Simulation summary

Q: What does r2SCAN give for Pd$_8$Bi$_3$P (Cm)?
A: The formation energy is -0.3 eV per atom.

Task: estimate the HISS result for YPo (001) (Fm$\bar{3}$m) (6.2 Å film) (remark: doubtful: it includes the strain energy of another functional's geometry).
Answer: surface energy 0.1 J/m²

Q: What does r2SCAN give for substitutional lead on the thallium site (site 1 of 2) in KTl (P6$_3$/mmc) (1 in 16) (remark: doubtful)?
A: The net spin moment of the cell is 0.004 μB and the largest spin moment on one atom is 0.109 μB.

Q: What does PBEsol give for a neutral bromine monovacancy in FrHClBr (Pm) (32-atom cell, from the pure elements)?
A: The formation energy is 3.6 eV.

Task: estimate the PBEsol+DMFT result for substitutional chromium on the silicon site (site 2 of 3) in HP2-silicon disulfide (1 in 12).
Answer: largest lasting moment of a d shell in the paramagnet 2.117 μB and largest instantaneous moment of a d shell 2.559 μB

Q: What does MACE-MPA-0 (machine-learned potential) give for Co$_3$NiAg$_2$Sb$_8$ (Cm)?
A: The shear modulus (Hill average) is 28.30 GPa, the Young's modulus (Hill average) is 75.95 GPa, the highest zone-centre vibration of the computed cell is 179.6 cm⁻¹, the Poisson's ratio (Hill average) is 0.342, the longitudinal speed of sound in a polycrystal is 3.810 km/s and the transverse speed of sound in a polycrystal is 1.869 km/s.

Task: estimate the PBEsol result for Au$_3$Sn$_2$Bi$_2$ (C2/m).
Answer: bulk modulus 70 GPa

Task: estimate the PBEsol result for the (10-10) surface of KSrSb (P63/mmc) (20.0 Å film).
Answer: surface energy 0.9 J/m²

Q: What does MGGAC give for a neutral magnesium monovacancy (site 4 of 5) in anti-B-sesquioxide-type magnesium nitride (C2/m) (45-atom cell)?
A: The net spin moment of the cell is 2 μB and the largest spin moment on one atom is 0.414 μB.

Q: What does HSE06@PBE give for ilmenite-type zinc metastannate (0001) (R$\bar{3}$) (18.7 Å film)?
A: The ionization potential is 8.2 eV.

Q: What does HSE12s give for TiNi$_2$Al$_5$ (100) (I4/mmm) (9.8 Å film)?
A: The density of states within about 0.2 eV of the Fermi level is 0.317 states/eV per atom.

Q: What does vdW-DF-C09 give for a neutral phosphorus monovacancy (next to 4 Al) in GaAl$_4$P$_2$As$_3$ (Imm2) (30-atom cell) (remark: doubtful)?
A: The net spin moment of the cell is 0.495 μB and the largest spin moment on one atom is 0.080 μB.

Q: What does BEEF-vdW give for Hf$_3$SiC (110) (Cmcm) (6.5 Å film)?
A: The work function is 3.7 eV.

Q: What does PET-MAD-S 1.6 (machine-learned potential) give for the (0001) surface of TaRh3 (P63/mmc) (6.6 Å film)?
A: The surface energy is 2.6 J/m².

Q: What does r2SCAN give for MgHf$_2$C (R$\bar{3}$m)?
A: The lattice constant a is 3.275 Å and the lattice constant c is 23.29 Å.

Q: What does PBEsol give for substitutional strontium on the lanthanum site in β-LaYbS$_3$ (1 in 6)?
A: The density of states within about 0.4 eV of the Fermi level is 2.714 states/eV per atom.